Task: estimate the DFT (r2SCAN) result for ScAlF6 (space group Fm-3m).
Answer: formation energy per atom -4.07 eV atom⁻¹